Simulation summary

HSE06 on r2SCAN geometries gives hydrogen interstitial at the Ga-core 30-degree Shockley partial in cubic gallium(III) antimonide (GaSb) (F-43m, no. 216) (Burgers vector 1/6⟨112⟩, line along ⟨110⟩, glide plane (111), core structure: glide set, with its core atoms paired along the line, one defect per 17.3 Å of line) (remark: the same calculation in r2SCAN missed its lab check in Si; includes the potential of a charged line, which depends on the cell; an electronic state is unsure) a binding energy to the dislocation (positive if they attract, Fermi level 0.1 eV above the valence band) of 1.33 eV and a binding energy to the dislocation (positive if they attract, Fermi level 0.69 eV above the valence band) of 0.93 eV.
HISS gives aluminum on the hafnium site near the interface of a-HfO2 on a-InGaZn4O7 (z = 1.0 Å into a-HfO2 (z = 0 at interface 1), bonding neighbors: 5 O) (remark: one site in one model; a metastable level in HSE06; involves a charge at which the stack's own anions bond to each other; not converged with the cell's size; the same calculation in HSE06 missed its lab check) a transition level above valence band of amorphous InGaZn4O7 (+1/0) of 2.31 eV.
LAK on r2SCAN geometries predicts that an In atom (with a share of the trapped electrons; neighbours O at 2.16, 2.19 and 2.28 Å; nearest metal In at 2.95 Å; 2.47 Å from the defect) at interstitial H (charge -1; as a hydroxyl; nearest metals Zn at 2.4 Å, In at 2.5 Å, In at 2.5 Å, Ga at 2.7 Å and Ga at 2.7 Å) in amorphous phase of In-Ga-Zn-O with 2:3:1 cation stoichiometry (remark: such values missed their lab check, which had only other elements; a learned potential made the glass; metals trap two of the electrons, and in HSE06 such forms are almost never as stable as charge +1) has a quadrupole coupling C_Q of ¹¹⁵In of -329 MHz and a field-gradient asymmetry η of 0.56.
HSE06 on r2SCAN geometries predicts that a Zn atom (bonded to 3 O and 1 H; to 4 O without the defect; 1.76 Å from the defect) at an O vacancy with one H 3.9 Å away (charge -1; as H on metal; the missing O was bonded to 1 Ga and 3 Zn; the metals nearest to the vacant site are Zn at 1.5 Å, Zn at 1.6 Å, Zn at 1.8 Å, Zn at 2.0 Å and Zn at 3.3 Å) in amorphous gallium-zinc oxide (1:2 Ga:Zn) (remark: such values missed their lab check; a learned potential made the glass; metals trap two of the electrons, and in HSE06 such forms are almost never as stable as charge +1) has a quadrupole coupling C_Q of ⁶⁷Zn of -25.1 MHz.
harmonic transition-state theory on rev-vdW-DF2 gives the reaction SiI* → I* + Si* on Si-terminated Mo5Si3(110) (remark: this method missed its lab check on barriers; an earlier saddle may be higher) a log10 of the forward rate constant in s⁻¹ (200 °C) of 12.2, a log10 of the forward rate constant in s⁻¹ (300 °C) of 12.3, a log10 of the forward rate constant in s⁻¹ (400 °C) of 12.3 and a log10 of the backward rate constant in s⁻¹ (300 °C, per site at unit coverages) of 8.7.
r²SCAN predicts that a Zn atom (bonded to 4 O; 2.57 Å from the defect) (the lower in shift of 2 such) at interstitial H (charge +1; as a hydroxyl; nearest metals Zn at 2.3 Å, Zn at 2.3 Å, Zn at 2.5 Å, Zn at 2.6 Å and Zn at 2.6 Å) in amorphous gallium-zinc oxide (1:5 Ga:Zn) (remark: not checked against measurements; a learned potential made the glass; without the cell's charged background, about 0.2 eV higher per unit of positive charge; with the core hole its sign may differ) has an initial-state Zn 1s binding-energy shift (relative to its element's mean in the defect-free film) of 0.28 eV and an initial-state Zn 1s binding-energy shift (relative to the same atom without the defect) of 0.13 eV.
r²SCAN predicts that Au in solid solution in hexagonal molybdenum monocarbide (MoC) (P-6m2, no. 187) (element-rich limits at μ_i = μ_i(pure element) or where a vacancy formation energy reaches zero, other compounds neglected) (remark: not checked against measurements) has an equilibrium activation energy of diffusion as an interstitial, from its most stable site (Mo-rich) of 8.90 eV and an equilibrium activation energy of diffusion as an interstitial, from its most stable site (C-rich) of 9.33 eV.
PBEsol on HSE06 geometries gives the fluorine-titanium pair (F_{O}–Ti_{Hf}) in tetragonal hafnium(IV) silicate (HfSiO4) (I41/amd, no. 141) (charge 0, spin 1/2, about Cs symmetry, nucleus: Hf with 8 O at 2.11 to 2.27 Å, 3.57 Å from the atom with the most spin) a net spin on the atom (in its Voronoi cell) of 0.004 electrons.
r2SCAN ΔSCF on r2SCAN+rVV10 geometries predicts that a surface Co atom (bonded to 7 Si, and to Ti of the adsorbate; 0.6 Å below the adsorbate-free surface's top heavy atom) beside reacted TiI4 (split into I3Ti (on Co and Si) and I (on Co and Si)) on clean CoSi2(111) surface with Si–Co–Si trilayer termination (areal coverage of 0.91 per square nanometer) (remark: its lab check passed, but had no case like this; other products may be lower) has a core-level Co 2p3/2 binding-energy shift (relative to the substrate's own line) of -0.10 eV, an initial-state part of the Co 2p3/2 shift (relative to the substrate's own line) of 0.09 eV and a final-state (screening) part of the Co 2p3/2 shift (relative to the substrate's own line) of -0.19 eV.
LDA on r2SCAN+rVV10 geometries predicts that a short-circuited capacitor of orthorhombic Pca2_1 Hf0.5Zr0.5O2(001) with TaN(001) electrodes (8-cation-layer ordered-alloy film, NaCl-type TaN coherently strained to it, single domain, atomically abrupt interfaces, cubic fluorite as the polarization reference) (remark: not checked against measurements; the electrode is strained by up to 6.9%) has an out-of-plane electric field in the film (negative if it opposes the polarization) of -2.5 MV/cm.
HSE predicts that the chlorine-gallium pair (Cl_{O}–Ga_{Zr}) in monoclinic zirconium(IV) oxide (P21/c, no. 14) (charge -1, spin 1/2, on the O site with 3 Zr at a mean 2.09 Å, about C1 symmetry, nucleus: Zr with 7 O at 2.03 to 2.32 Å, 3.97 Å from the atom with the most spin) (remark: not checked against measurements; this charge is never the stable one) has a quadrupole coupling eQVzz/h of ⁹¹Zr of -30.7 MHz and a field-gradient asymmetry η of 0.35.
optB86b-vdW on r2SCAN geometries predicts that a cadmium-for-aluminum substitution in cubic intermetallic ScAl (Pm-3m, no. 221) (remark: not checked against measurements) has a solution energy (against bulk Cd and bulk Al) of 0.34 eV.
rev-vdW-DF2 predicts that Ti(CH3CH(CH2)O)(CH3CH(CH3)O) adsorbed on Si/Ti-terminated Ti5Si3(0001) (remark: the program warned about an electronic state) has a net Bader charge on the adsorbate of -0.60 e, a work function change on adsorption (one adsorbate per 1.44 nm²) of -1.00 eV and a highest harmonic wavenumber of the adsorbate of 3015 cm-1.
r2SCAN with half a core hole predicts that an O atom (neighbours Zn at 1.91 Å (which has 4 O), In at 2.09 Å (5 O), In at 2.16 Å (6 O), Ga at 2.31 Å (4 O); 2.34 Å from the defect) at an O vacancy (charge 0; the missing O was bonded to 1 In, 1 Ga and 2 Zn; nearest metals In at 1.5 Å, Ga at 1.8 Å, Zn at 1.8 Å, Zn at 2.8 Å and Ga at 3.7 Å) in amorphous phase of In-Ga-Zn-O with 2:1:1 cation stoichiometry (remark: such values missed their lab check; a learned potential made the glass) has a shift of the onset of the O K-edge absorption (relative to the same atom without the defect) of -0.64 eV and a shift of the centroid of the O K-edge absorption (relative to the same atom without the defect) of -0.48 eV.
harmonic transition-state theory on r2SCAN+rVV10//rev-vdW-DF2 gives the elementary step CCCH2O* + O* → CCCHO* + OH* on Ir(100) (remark: the same calculation in rev-vdW-DF2 missed its lab check on barriers) a log10 of the forward rate constant in s⁻¹ (200 °C, per site at unit coverages) of -0.1, a log10 of the forward rate constant in s⁻¹ (300 °C, per site at unit coverages) of 2.2, a log10 of the forward rate constant in s⁻¹ (400 °C, per site at unit coverages) of 3.8 and a log10 of the backward rate constant in s⁻¹ (300 °C, per site at unit coverages) of -2.1.
r2SCAN+rVV10 with HSE06 band edges gives a platinum-for-aluminum substitution in tetragonal ordered Ga0.5Al0.5Sb (P-4m2, no. 115) (alloy with ordered site occupancies, growth conditions best suited to forming the defect, μ_Pt − μ_Pt(elemental) = -1.91 eV, μ_Al − μ_Al(elemental) = -0.48 eV) (remark: the defect may not keep this charge in a larger cell; not checked against measurements) a formation energy with Fermi level at valence band top (charge -3) of 5.98 eV.
ωB97M-V//ωB97X-D3(BJ) predicts that the gas-phase dissociation PH2(NiPr2)⁺ → PH2 + NiPr2⁺ (rearranged) (remark: not checked against measurements; the ion is at best metastable) has a dissociation energy at 0 K of -0.09 eV.
HISS gives interstitial H close to the interface of HfO2 on the In-terminated (001) surface of InP (4.5 Å into the InP from interface 2, the lower cation-terminated (001) face of InP against HfO2, bonded to 1 H at charge +1, bonded to 1 In at charge -1) (remark: one site in one model; the defect moves or rebonds away from this site; its depth differs with its charge; the same calculation in HSE06 missed its lab check) an effective correlation energy U (charge 0) of -2.09 eV.
r²SCAN gives the 180° domain wall on (010) in polar orthorhombic (Pca21) HfO2 (wall locally of Pbca type (tetragonal component reversed, polar layers in register), lattice strain -1.5% along a and 0% along b, transverse to the polar axis) (remark: not checked against measurements) a wall energy of -41.8 mJ/m², a barrier for the whole wall to move one step (with oxygen staying in its cation tetrahedron) of 509.7 mJ/m² and a change in polarization across the wall (with oxygen staying in its cation tetrahedron) of 109.4 μC/cm².
HSE06 on r2SCAN geometries gives a Ga atom (neighbours O at 1.80, 1.82 and 1.86 Å; H at 1.69 Å; nearest metal Ga at 3.15 Å; 1.69 Å from the defect) at an O vacancy with one H 3.2 Å away (charge -1; as H on metal; the missing O was bonded to 3 In and 1 Ga; the metals nearest to the vacant site are Zn at 1.4 Å, In at 1.8 Å, In at 2.3 Å, Ga at 3.0 Å and Ga at 3.5 Å) in reduced-density amorphous InGaZnO4 (ρ = 5.53 g cm⁻³) (remark: such values missed their lab check; a learned potential made the glass; metals trap two of the electrons, and in HSE06 such forms are almost never as stable as charge +1; includes a lasting rearrangement of the glass) a quadrupole coupling C_Q of ⁷¹Ga of -21.5 MHz and a field-gradient asymmetry η of 0.78.
RPBE on rescaled r2SCAN geometries predicts that a free-standing (100) slab, 1.28 nm thick, of orthorhombic nickel monosilicide (NiSi) (Pnma, no. 62) (20-atomic-layer slab, Si-terminated on both sides, unrelaxed spacing of 0.87 Å to the subsurface Ni layer, ordered O adlayer of 5.4 atoms/nm² on the top surface) (remark: this method missed its lab check on elements' work functions) has a work function (mean of the top and bottom faces) of 5.28 eV.
B2GP-PLYP-D3(BJ)//ωB97X-D3(BJ) gives the gas-phase ion-pair formation e⁻ + Sc(vinyl)3 → Sc(vinyl)2⁺ + C2H3⁻ + e⁻ (remark: not checked against measurements) a thermochemical threshold energy at 0 K of 8.59 eV.
HSE06-D3(BJ)//r2SCAN+rVV10 with a ωB97M-V cluster correction gives the etch step I(g) → I (on its neighbour Si and a further Si), with the surface's Si-Si parted (the first reaction of I• near the Si-Si back bond of (*Si)2(*SiH)SiI) on Si(100)-(2×1), with one H on each dimer atom (1.18 nm² cell) (remark: r2SCAN+rVV10 missed its lab check on barriers; a barrierless path may exist; a lower path may exist; another bond may react more easily; semilocal DFT tends to lower or remove radicals' barriers; the saddle may be that of another motion; without the halogen atom's spin-orbit coupling) a transition-state energy (relative to the separated reactants) of -0.01 eV.
RPBE//rev-vdW-DF2 predicts that the reaction Co(CH2CHCH2)(CO)3* → Co(CH2CHCH2)(CO)2* + CO* on Co/Si-terminated CoSi(100) precovered with 5.1 I per nm² (1.56 nm² surface supercell) (remark: it binds differently on the clean surface; the clean surface's value is doubtful) has an energy of the transition state less that on the clean surface, both relative to the gas of 3.91 eV.